Computed values

the gas-phase protolysis MoOF4 + CH3CH(CH3)OH → MoO(CH3CH(CH3)O)F3 + HF was studied in transition-state theory with Eckart tunneling on ωB97M-V//ωB97X-D3(BJ) (remark: this method missed its lab check on rates), where its log10 of the bimolecular rate constant in cm³/(molecule·s) at 100 °C (high-pressure limit) equals -15.5, its log10 of the bimolecular rate constant in cm³/(molecule·s) at 200 °C (high-pressure limit) equals -15.5, its log10 of the bimolecular rate constant in cm³/(molecule·s) at 300 °C (high-pressure limit) equals -15.4 and its log10 of the bimolecular rate constant in cm³/(molecule·s) at 400 °C (high-pressure limit) equals -15.3. the gas-phase reaction Ru(cyclo[CHCHCHCHN])(EtCp) + Si(OH)3(Si(OH)3) → Ru(Si(OH)3)(EtCp) + Si(OH)3(cyclo[NCHCHCHCH]) (second reactant: a molecular model of an oxygen vacancy, which is an Si-Si bond; surface modeled: silica) was studied in transition-state theory with Eckart tunneling on PW6B95-D3(BJ)//ωB97X-D3(BJ) (remark: not checked against measurements; in ωB97M-V at 300 °C it's limited by the products' separation, so only an upper bound; the new group bends back onto the metal, which a surface may not allow; another of the model's groups binds in the highest saddle, which may lie too low), where its log10 of the bimolecular rate constant in cm³/(molecule·s) at 100 °C (high-pressure limit) equals -28.5, its log10 of the bimolecular rate constant in cm³/(molecule·s) at 200 °C (high-pressure limit) equals -24.3, its log10 of the bimolecular rate constant in cm³/(molecule·s) at 300 °C (high-pressure limit) equals -21.6 and its log10 of the bimolecular rate constant in cm³/(molecule·s) at 400 °C (high-pressure limit) equals -20.5. Within transition-state theory with Eckart tunneling on PBE0-D3(BJ)//ωB97X-D3(BJ), the gas-phase formation of SiI(CH3)3 and CH4 from Si(CH3)4 and HI by protonolysis (remark: the same calculation in ωB97M-V missed its lab check on rates) is found to have a log10 of the bimolecular rate constant in cm³/(molecule·s) at 100 °C (high-pressure limit) of -30.1, a log10 of the bimolecular rate constant in cm³/(molecule·s) at 200 °C (high-pressure limit) of -26.4, a log10 of the bimolecular rate constant in cm³/(molecule·s) at 300 °C (high-pressure limit) of -24.0 and a log10 of the bimolecular rate constant in cm³/(molecule·s) at 400 °C (high-pressure limit) of -22.3. the gas-phase abstraction B(CH3)3 + CF3 → B(CH2)(CH3)2 + CHF3 was studied in transition-state theory with Eckart tunneling on r²SCAN-D4//ωB97X-D3(BJ), where its log10 of the bimolecular rate constant in cm³/(molecule·s) at 100 °C (high-pressure limit) equals -15.3, its log10 of the bimolecular rate constant in cm³/(molecule·s) at 200 °C (high-pressure limit) equals -15.0, its log10 of the bimolecular rate constant in cm³/(molecule·s) at 300 °C (high-pressure limit) equals -14.8 and its log10 of the bimolecular rate constant in cm³/(molecule·s) at 400 °C (high-pressure limit) equals -14.6. Within transition-state theory with Eckart tunneling on r²SCAN-D4//ωB97X-D3(BJ), the gas-phase protolysis Pt(CH3)3Cp + HCOOH → Pt(HCOO)(CH3)3 + CpH (remark: the same calculation in ωB97M-V missed its lab check on rates; part of the path wasn't followed, so the barrier may be higher) is found to have a log10 of the bimolecular rate constant in cm³/(molecule·s) at 100 °C (high-pressure limit) of -20.9, a log10 of the bimolecular rate constant in cm³/(molecule·s) at 200 °C (high-pressure limit) of -19.7, a log10 of the bimolecular rate constant in cm³/(molecule·s) at 300 °C (high-pressure limit) of -18.9 and a log10 of the bimolecular rate constant in cm³/(molecule·s) at 400 °C (high-pressure limit) of -18.3. the gas-phase formation of MoOClF3 and HCl from MoOCl2F2 and HF by protonolysis was studied in transition-state theory with Eckart tunneling on ωB97M-V//ωB97X-D3(BJ) (remark: this method missed its lab check on rates), where its log10 of the bimolecular rate constant in cm³/(molecule·s) at 100 °C (high-pressure limit) equals -16.7, its log10 of the bimolecular rate constant in cm³/(molecule·s) at 200 °C (high-pressure limit) equals -16.0, its log10 of the bimolecular rate constant in cm³/(molecule·s) at 300 °C (high-pressure limit) equals -15.5 and its log10 of the bimolecular rate constant in cm³/(molecule·s) at 400 °C (high-pressure limit) equals -15.1. Within transition-state theory with Eckart tunneling on PW6B95-D3(BJ)//ωB97X-D3(BJ), the gas-phase abstraction by atomic O from Co(tmeda)Cl2, giving Co(CH3N(CH2)CH2CH2N(CH3)CH3)Cl2 and OH (tmeda: tetramethylethylenediamine) (remark: not checked against measurements; a far lower saddle may exist; overstated, as the saddle lies below the reactants; the pair may be trapped as a complex) is found to have a log₁₀(k_∞/cm³ molecule⁻¹ s⁻¹) at 100 °C for the quartet pathway of -9.2, a log₁₀(k_∞/cm³ molecule⁻¹ s⁻¹) at 200 °C for the quartet pathway of -9.2, a log₁₀(k_∞/cm³ molecule⁻¹ s⁻¹) at 300 °C for the quartet pathway of -9.2 and a log₁₀(k_∞/cm³ molecule⁻¹ s⁻¹) at 400 °C for the quartet pathway of -9.2. the ligand redistribution CuI(g) + SiCl4(g) → CuCl(g) + SiCl3I(g) was studied in transition-state theory with Eckart tunneling on r²SCAN-D4//ωB97X-D3(BJ) (remark: not checked against measurements), where its log10 of the bimolecular rate constant in cm³/(molecule·s) at 100 °C (high-pressure limit) equals -17.7, its log10 of the bimolecular rate constant in cm³/(molecule·s) at 200 °C (high-pressure limit) equals -15.8, its log10 of the bimolecular rate constant in cm³/(molecule·s) at 300 °C (high-pressure limit) equals -14.6 and its log10 of the bimolecular rate constant in cm³/(molecule·s) at 400 °C (high-pressure limit) equals -13.8. the gas-phase formation of SiI2(OCH3)2 and H2 from SiHI2OCH3 and CH3OH by protonolysis was studied in transition-state theory with Eckart tunneling on r²SCAN-D4//ωB97X-D3(BJ) (remark: the same calculation in ωB97M-V missed its lab check on rates), where its log10 of the bimolecular rate constant in cm³/(molecule·s) at 100 °C (high-pressure limit) equals -27.6, its log10 of the bimolecular rate constant in cm³/(molecule·s) at 200 °C (high-pressure limit) equals -25.0, its log10 of the bimolecular rate constant in cm³/(molecule·s) at 300 °C (high-pressure limit) equals -23.3 and its log10 of the bimolecular rate constant in cm³/(molecule·s) at 400 °C (high-pressure limit) equals -22.0. the SiCl3 + OH abstraction channel of the gas-phase O + SiHCl3 reaction was studied in transition-state theory with Eckart tunneling on PBE0-D3(BJ)//ωB97X-D3(BJ), where its log10 of the bimolecular rate constant in cm³/(molecule·s) at 100 °C (high-pressure limit) equals -10.5, its log10 of the bimolecular rate constant in cm³/(molecule·s) at 200 °C (high-pressure limit) equals -10.8, its log10 of the bimolecular rate constant in cm³/(molecule·s) at 300 °C (high-pressure limit) equals -10.9 and its log10 of the bimolecular rate constant in cm³/(molecule·s) at 400 °C (high-pressure limit) equals -11.0. Within transition-state theory with Eckart tunneling on PBE0-D3(BJ)//ωB97X-D3(BJ), the gas-phase protolysis NbH3Cp2 + HCOOH → NbH3(HCOO)Cp + CpH (remark: the same calculation in ωB97M-V missed its lab check on rates; part of the path wasn't followed, so the barrier may be higher) is found to have a log10 of the bimolecular rate constant in cm³/(molecule·s) at 100 °C (high-pressure limit) of -35.1, a log10 of the bimolecular rate constant in cm³/(molecule·s) at 200 °C (high-pressure limit) of -30.6, a log10 of the bimolecular rate constant in cm³/(molecule·s) at 300 °C (high-pressure limit) of -27.7 and a log10 of the bimolecular rate constant in cm³/(molecule·s) at 400 °C (high-pressure limit) of -25.6. the gas-phase oxygen transfer IrCl3 + N2O → IrOCl3 + N2 was studied in transition-state theory with Eckart tunneling on PW6B95-D3(BJ)//ωB97X-D3(BJ) (remark: the same calculation in ωB97M-V missed its lab check on rates; needs a change of spin, so may be far slower; strong spin-orbit coupling is left out; a far lower saddle may exist), where its log10(k_∞/cm³ molecule⁻¹ s⁻¹) at 100 °C on the triplet surface equals -20.8, its log10(k_∞/cm³ molecule⁻¹ s⁻¹) at 200 °C on the triplet surface equals -19.2, its log10(k_∞/cm³ molecule⁻¹ s⁻¹) at 300 °C on the triplet surface equals -18.0 and its log10(k_∞/cm³ molecule⁻¹ s⁻¹) at 400 °C on the triplet surface equals -17.2. Within transition-state theory with Eckart tunneling on ωB97M-V//ωB97X-D3(BJ), the gas-phase formation of GaFI2 and HF from GaF2I and HI by protonolysis (remark: this method missed its lab check on rates; overstated, as the saddle lies below the reactants) is found to have a log10 of the bimolecular rate constant in cm³/(molecule·s) at 100 °C (high-pressure limit) of -11.7, a log10 of the bimolecular rate constant in cm³/(molecule·s) at 200 °C (high-pressure limit) of -12.0, a log10 of the bimolecular rate constant in cm³/(molecule·s) at 300 °C (high-pressure limit) of -12.1 and a log10 of the bimolecular rate constant in cm³/(molecule·s) at 400 °C (high-pressure limit) of -12.2. Within transition-state theory with Eckart tunneling on PBE0-D3(BJ)//ωB97X-D3(BJ), the gas-phase abstraction SiH(CH3)3 + NH2 → Si(CH3)3 + NH3 is found to have a log10 of the bimolecular rate constant in cm³/(molecule·s) at 100 °C (high-pressure limit) of -12.2, a log10 of the bimolecular rate constant in cm³/(molecule·s) at 200 °C (high-pressure limit) of -12.2, a log10 of the bimolecular rate constant in cm³/(molecule·s) at 300 °C (high-pressure limit) of -12.1 and a log10 of the bimolecular rate constant in cm³/(molecule·s) at 400 °C (high-pressure limit) of -12.0. Within transition-state theory with Eckart tunneling on PW6B95-D3(BJ)//ωB97X-D3(BJ), the gas-phase addition W((CH3)3CN)2(N(CH3)2)2 + SiH2Cl2 → W(SiH2ClNC(CH3)3)((CH3)3CN)(N(CH3)2)2Cl (remark: not checked against measurements; may be far slower at low pressure) is found to have a log10 of the bimolecular rate constant in cm³/(molecule·s) at 100 °C (high-pressure limit) of -19.3, a log10 of the bimolecular rate constant in cm³/(molecule·s) at 200 °C (high-pressure limit) of -18.8, a log10 of the bimolecular rate constant in cm³/(molecule·s) at 300 °C (high-pressure limit) of -18.4 and a log10 of the bimolecular rate constant in cm³/(molecule·s) at 400 °C (high-pressure limit) of -18.1. Within transition-state theory with Eckart tunneling on ωB97M-V//ωB97X-D3(BJ), the gas-phase formation of TaH4(CH3O) and CH3OH from TaH3(CH3O)2 and H2 by protonolysis (remark: this method missed its lab check on rates) is found to have a log10 of the bimolecular rate constant in cm³/(molecule·s) at 100 °C (high-pressure limit) of -35.1, a log10 of the bimolecular rate constant in cm³/(molecule·s) at 200 °C (high-pressure limit) of -29.1, a log10 of the bimolecular rate constant in cm³/(molecule·s) at 300 °C (high-pressure limit) of -25.5 and a log10 of the bimolecular rate constant in cm³/(molecule·s) at 400 °C (high-pressure limit) of -23.3. Within transition-state theory with Eckart tunneling on ωB97M-V//ωB97X-D3(BJ), the ligand redistribution InH2(CH3)(g) + SiH4(g) → InH3(g) + SiH3CH3(g) (remark: not checked against measurements) is found to have a log10 of the bimolecular rate constant in cm³/(molecule·s) at 100 °C (high-pressure limit) of -31.8, a log10 of the bimolecular rate constant in cm³/(molecule·s) at 200 °C (high-pressure limit) of -27.8, a log10 of the bimolecular rate constant in cm³/(molecule·s) at 300 °C (high-pressure limit) of -25.3 and a log10 of the bimolecular rate constant in cm³/(molecule·s) at 400 °C (high-pressure limit) of -23.4. the gas-phase silylation HfF4 + SiHCl3 → Hf(SiCl3)F3 + HF was studied in transition-state theory with Eckart tunneling on ωB97M-V//ωB97X-D3(BJ) (remark: not checked against measurements), where its log10 of the bimolecular rate constant in cm³/(molecule·s) at 100 °C (high-pressure limit) equals -41.9, its log10 of the bimolecular rate constant in cm³/(molecule·s) at 200 °C (high-pressure limit) equals -36.1, its log10 of the bimolecular rate constant in cm³/(molecule·s) at 300 °C (high-pressure limit) equals -32.2 and its log10 of the bimolecular rate constant in cm³/(molecule·s) at 400 °C (high-pressure limit) equals -29.5. the gas-phase ligand exchange Sn(CH3)4 + Zn(C2H5)2 → Sn(C2H5)(CH3)3 + Zn(C2H5)(CH3) was studied in transition-state theory with Eckart tunneling on r²SCAN-D4//ωB97X-D3(BJ) (remark: not checked against measurements), where its log10 of the bimolecular rate constant in cm³/(molecule·s) at 100 °C (high-pressure limit) equals -31.9, its log10 of the bimolecular rate constant in cm³/(molecule·s) at 200 °C (high-pressure limit) equals -28.4, its log10 of the bimolecular rate constant in cm³/(molecule·s) at 300 °C (high-pressure limit) equals -26.1 and its log10 of the bimolecular rate constant in cm³/(molecule·s) at 400 °C (high-pressure limit) equals -24.4. the bimolecular oxidative-addition reaction between PtCl2(CO)(g) and SiHCl3(g) producing PtH(SiCl3)Cl2(CO)(g) was studied in transition-state theory with Eckart tunneling on r²SCAN-D4//ωB97X-D3(BJ) (remark: the same calculation in ωB97M-V missed its lab check on rates; overstated, as the saddle lies below the reactants; may be far slower at low pressure; another path may be far faster), where its log10 of the bimolecular rate constant in cm³/(molecule·s) at 100 °C (high-pressure limit) equals -11.7, its log10 of the bimolecular rate constant in cm³/(molecule·s) at 200 °C (high-pressure limit) equals -12.5, its log10 of the bimolecular rate constant in cm³/(molecule·s) at 300 °C (high-pressure limit) equals -13.1 and its log10 of the bimolecular rate constant in cm³/(molecule·s) at 400 °C (high-pressure limit) equals -13.4. the gas-phase abstraction Rh(C2H4)2(acac) + O → Rh(CH3C(O)CHC(CH2)O)(C2H4)2 + OH (acac: acetylacetonate) was studied in transition-state theory with Eckart tunneling on PBE0-D3(BJ)//ωB97X-D3(BJ) (remark: not checked against measurements), where its log10 of the bimolecular rate constant in cm³/(molecule·s) at 100 °C (high-pressure limit) equals -11.8, its log10 of the bimolecular rate constant in cm³/(molecule·s) at 200 °C (high-pressure limit) equals -11.7, its log10 of the bimolecular rate constant in cm³/(molecule·s) at 300 °C (high-pressure limit) equals -11.7 and its log10 of the bimolecular rate constant in cm³/(molecule·s) at 400 °C (high-pressure limit) equals -11.6. the formation of NiOCl2 and N2 from NiCl2 and N2O by gas-phase O-atom transfer was studied in transition-state theory with Eckart tunneling on PW6B95-D3(BJ)//ωB97X-D3(BJ) (remark: the same calculation in ωB97M-V missed its lab check on rates; needs a change of spin, so may be far slower; a path in another spin may be far faster; a far lower saddle may exist), where its log10 of the rate constant in cm³ molecule⁻¹ s⁻¹ (100 °C, quintet path, high-pressure limit) equals -48.9, its log10 of the rate constant in cm³ molecule⁻¹ s⁻¹ (200 °C, quintet path, high-pressure limit) equals -40.8, its log10 of the rate constant in cm³ molecule⁻¹ s⁻¹ (300 °C, quintet path, high-pressure limit) equals -35.5 and its log10 of the rate constant in cm³ molecule⁻¹ s⁻¹ (400 °C, quintet path, high-pressure limit) equals -31.8. the gas-phase protolysis SiH2Cl2 + PH3 → PH2SiH2Cl + HCl was studied in transition-state theory with Eckart tunneling on CCSD(T)//ωB97X-D3(BJ) (remark: the same calculation in ωB97M-V missed its lab check on rates), where its log10 of the bimolecular rate constant in cm³/(molecule·s) at 100 °C (high-pressure limit) equals -35.4, its log10 of the bimolecular rate constant in cm³/(molecule·s) at 200 °C (high-pressure limit) equals -30.6, its log10 of the bimolecular rate constant in cm³/(molecule·s) at 300 °C (high-pressure limit) equals -27.5 and its log10 of the bimolecular rate constant in cm³/(molecule·s) at 400 °C (high-pressure limit) equals -25.2. Within transition-state theory with Eckart tunneling on PBE0-D3(BJ)//ωB97X-D3(BJ), the gas-phase protolysis NbH3Cp2 + N2H4 → NbH3(NH2NH)Cp + CpH (remark: the same calculation in ωB97M-V missed its lab check on rates) is found to have a log10 of the bimolecular rate constant in cm³/(molecule·s) at 100 °C (high-pressure limit) of -31.5, a log10 of the bimolecular rate constant in cm³/(molecule·s) at 200 °C (high-pressure limit) of -27.9, a log10 of the bimolecular rate constant in cm³/(molecule·s) at 300 °C (high-pressure limit) of -25.5 and a log10 of the bimolecular rate constant in cm³/(molecule·s) at 400 °C (high-pressure limit) of -23.8.